Q: What does r2SCAN meta-GGA give for a 2D form of BN (-1.2% uniaxial strain along a shortest lattice vector)?
A: The ionization energy is 6.02 eV.

Task: estimate the HSE06@PBE result for a 2D form of BAs.
Answer: ionization energy 5.11 eV

Q: What does r2SCAN meta-GGA give for a 2D form of ordered CdS0.5Se0.5 (remark: doubtful)?
A: The ionization energy is 5.04 eV.

Q: What does HSE06 hybrid DFT give for a sheet of ZrSnSe4?
A: The ionization energy is 6.41 eV.

Q: What does PBE0@PBE give for a sheet of Pb3BiSb5Te12?
A: The ionization energy is 5.71 eV.

Q: What does RPBE give for a 2D form of GeTe?
A: The ionization energy is 4.28 eV.

Task: estimate the DFT-LDA result for a 2D form of Sb2Te3.
Answer: ionization energy 4.99 eV

Q: What does HSE06@PBE give for a sheet of HfZrS4 (+1.6% uniaxial strain along a shortest lattice vector)?
A: The ionization energy is 6.88 eV.

Q: What does r2SCAN meta-GGA give for a sheet of HfZrSnS6?
A: The ionization energy is 6.98 eV.

Q: What does r2SCAN meta-GGA give for a sheet of Zr2SSe2Te (+1% biaxial strain in its plane) (remark: doubtful)?
A: The ionization energy is 5.19 eV.

Q: What does PBE0@PBE give for a sheet of HfZrS2Se2 (+0.75% biaxial strain in its plane)?
A: The ionization energy is 6.79 eV.

Q: What does HSEsol give for a 2D form of GeSb2Se4 (-2% uniaxial strain in its plane, at right angles to a shortest lattice vector) (remark: doubtful)?
A: The ionization energy is 5.02 eV.